Task: estimate the LAK on r²SCAN geometries result for an In atom (neighbours O at 2.07, 2.08, 2.16 and 2.18 Å; nearest metal In at 3.15 Å; 1.9 Å from the defect) at an O vacancy (charge +1; the missing O was bonded to 2 In and 1 Ga; nearest metals In at 1.9 Å, In at 2.0 Å, Ga at 2.1 Å, Ga at 2.9 Å and In at 3.5 Å) in underdense amorphous InGaZnO<sub>4</sub> of density 5.24 g/cm³ (remark: a learned potential made the glass; this form is never the stable one in HSE06).
Answer: net s spin on the atom (in its PAW sphere) 0.034 electrons, net p spin on the atom (in its PAW sphere) 0.050 electrons and net d spin on the atom (in its PAW sphere) 0.015 electrons

Q: What does LAK on r²SCAN geometries give for an O atom (neighbours Ga at 1.83 Å (which has 3 O), Zn at 1.91 Å (4 O), Zn at 1.95 Å (4 O); 2.39 Å from the defect) at an O vacancy (charge +1; the missing O was bonded to 1 Ga and 3 Zn; nearest metals Ga at 1.7 Å, Zn at 1.8 Å, Zn at 2.8 Å, Zn at 2.8 Å and Zn at 3.1 Å) in amorphous Ga-Zn oxide (Ga:Zn = 1:5) (remark: a learned potential made the glass; this form is never the stable one in HSE06)?
A: The net s spin on the atom (in its PAW sphere) is 0.006 electrons and the net p spin on the atom (in its PAW sphere) is 0.055 electrons.

Q: What does LAK on r²SCAN geometries give for an H atom (neighbours Ga at 1.57 Å (which has 3 O), In at 2.10 Å (5 O); nearest O at 2.56 and 2.56 Å) at an O vacancy holding one H (charge 0; as H on metal; the missing O was bonded to 1 In and 2 Ga; nearest metals Ga at 1.8 Å, In at 2.1 Å, Ga at 2.7 Å, Ga at 3.5 Å and Ga at 3.6 Å) in amorphous In-Ga-O with In:Ga = 1:5 (remark: a learned potential made the glass; it may ionize in a larger cell; this form is never the stable one in HSE06)?
A: The net s spin on the atom (in its PAW sphere) is 0.003 electrons.

Q: What does LAK on r²SCAN geometries give for an H atom (neighbours Ga at 1.56 Å (which has 2 O), Ga at 1.96 Å (4 O); nearest O at 2.30 and 2.50 Å) at an O vacancy holding one H (charge 0; as H on metal; the missing O was bonded to 1 Ga and 2 Zn; nearest metals Ga at 1.6 Å, Zn at 1.7 Å, Zn at 2.3 Å, Ga at 3.2 Å and Ga at 3.4 Å) in amorphous Ga-Zn-O with Ga:Zn = 1:1 (remark: a learned potential made the glass; this form is never the stable one in HSE06)?
A: The net s spin on the atom (in its PAW sphere) is 0.037 electrons.

Task: estimate the r2SCAN meta-GGA result for an O atom (neighbours Ga at 1.87 Å (which has 4 O), Ga at 1.87 Å (3 O), Ga at 2.13 Å (5 O), In at 2.56 Å (6 O); 2.9 Å from the defect) at an O vacancy (charge +1; the missing O was bonded to 3 Ga and 1 Zn; nearest metals Ga at 1.7 Å, Ga at 2.0 Å, Ga at 2.4 Å, Zn at 2.6 Å and Ga at 3.6 Å) in amorphous In-Ga-Zn-O (In:Ga:Zn = 1:4:1) (remark: a learned potential made the glass; this form is never the stable one in HSE06).
Answer: net s spin on the atom (in its PAW sphere) 0.003 electrons and net p spin on the atom (in its PAW sphere) 0.053 electrons

Q: What does HSE06 on r²SCAN geometries give for an O atom (neighbours Ga at 1.93 Å (which has 3 O), Zn at 2.03 Å (4 O), In at 2.19 Å (5 O), In at 2.33 Å (7 O); 2.81 Å from the defect) at an O vacancy (charge +1; the missing O was bonded to 1 In, 1 Ga and 1 Zn; nearest metals Ga at 1.6 Å, In at 2.0 Å, Zn at 2.4 Å, Zn at 3.2 Å and Zn at 3.3 Å) in amorphous In-Ga-Zn oxide (In:Ga:Zn = 1:1:2) (remark: a learned potential made the glass; this form is never the stable one in HSE06)?
A: The net s spin on the atom (in its PAW sphere) is 0.006 electrons and the net p spin on the atom (in its PAW sphere) is 0.049 electrons.

Q: What does HSE06 on r²SCAN geometries give for an In atom (neighbours O at 2.12, 2.18, 2.23, 2.24 and 2.32 Å; nearest metal Ga at 3.39 Å; 2.28 Å from the defect) at an O vacancy (charge +1; the missing O was bonded to 1 In and 2 Ga; nearest metals Ga at 1.8 Å, Ga at 2.1 Å, In at 2.3 Å, In at 3.1 Å and In at 3.5 Å) in amorphous In-Ga oxide (In:Ga = 2:1) (remark: a learned potential made the glass; it may ionize in a larger cell; this form is never the stable one in HSE06)?
A: The net s spin on the atom (in its PAW sphere) is 0.033 electrons, the net p spin on the atom (in its PAW sphere) is 0.015 electrons and the net d spin on the atom (in its PAW sphere) is 0.005 electrons.

Q: What does HSE06 on r²SCAN geometries give for an O atom (neighbours Ga at 1.82 Å (which has 3 O), Ga at 1.87 Å (5 O), Ga at 1.93 Å (5 O); 6.1 Å from the defect) at an O vacancy holding one H (charge 0; as H on metal; the missing O was bonded to 3 Ga; nearest metals Ga at 1.8 Å, Ga at 1.8 Å, Ga at 1.9 Å, Ga at 3.1 Å and Ga at 3.7 Å) in amorphous Ga2O3 (remark: a learned potential made the glass; this form is never the stable one in HSE06)?
A: The net s spin on the atom (in its PAW sphere) is 0.007 electrons and the net p spin on the atom (in its PAW sphere) is 0.047 electrons.

Task: estimate the HSE06 on r²SCAN geometries result for a Zn atom (neighbours O at 1.86 and 1.89 Å; nearest metal Zn at 2.65 Å; 2.22 Å from the defect) with the most spin in its sphere at an O vacancy holding one H (charge 0; as H on metal; the missing O was bonded to 1 In and 3 Zn; nearest metals Zn at 2.0 Å, Zn at 2.2 Å, Zn at 2.3 Å, In at 2.4 Å and Zn at 2.7 Å) in amorphous In-Zn oxide (In:Zn = 1:2) (remark: a learned potential made the glass; it may ionize in a larger cell; this form is never the stable one in HSE06).
Answer: net s spin on the atom (in its PAW sphere) 0.069 electrons, net p spin on the atom (in its PAW sphere) 0.062 electrons and net d spin on the atom (in its PAW sphere) 0.017 electrons

Q: What does HSE06 on r²SCAN geometries give for a Ga atom (neighbours O at 1.83, 1.86, 1.87 and 1.90 Å; nearest metal Ga at 2.97 Å; 4.62 Å from the defect) at an O vacancy holding one H (charge 0; as H on metal; the missing O was bonded to 3 Ga; nearest metals Ga at 1.7 Å, Ga at 1.8 Å, Ga at 2.0 Å, Ga at 3.2 Å and Ga at 3.5 Å) in amorphous Ga-Zn oxide (Ga:Zn = 5:1) (remark: a learned potential made the glass; this form is never the stable one in HSE06)?
A: The net s spin on the atom (in its PAW sphere) is 0.006 electrons, the net p spin on the atom (in its PAW sphere) is 0.005 electrons and the net d spin on the atom (in its PAW sphere) is 0.001 electrons.

Q: What does HSE06 on r²SCAN geometries give for an In atom (neighbours O at 2.06, 2.09, 2.16, 2.22 and 2.28 Å; nearest metal Zn at 3.01 Å; 4.7 Å from the defect) at an O vacancy (charge +1; the missing O was bonded to 2 Ga and 1 Zn; nearest metals Ga at 1.9 Å, Zn at 2.0 Å, Ga at 2.2 Å, Ga at 3.7 Å and Zn at 3.9 Å) in amorphous In-Ga-Zn-O (In:Ga:Zn = 1:3:2) (remark: a learned potential made the glass; this form is never the stable one in HSE06)?
A: The net s spin on the atom (in its PAW sphere) is 0.001 electrons, the net p spin on the atom (in its PAW sphere) is 0.001 electrons and the net d spin on the atom (in its PAW sphere) is 0.001 electrons.

Task: estimate the HSE06 on r²SCAN geometries result for an In atom (neighbours O at 2.06, 2.11, 2.12, 2.13, 2.40 and 2.47 Å; nearest metal In at 3.11 Å; 4.9 Å from the defect) at an O vacancy (charge +1; the missing O was bonded to 2 In and 2 Ga; nearest metals Ga at 1.8 Å, Ga at 1.9 Å, In at 2.2 Å, In at 2.4 Å and Ga at 3.5 Å) in amorphous In-Ga-Zn-O (In:Ga:Zn = 3:2:1) (remark: a learned potential made the glass; this form is never the stable one in HSE06).
Answer: net s spin on the atom (in its PAW sphere) 0.004 electrons, net p spin on the atom (in its PAW sphere) 0.004 electrons and net d spin on the atom (in its PAW sphere) 0.002 electrons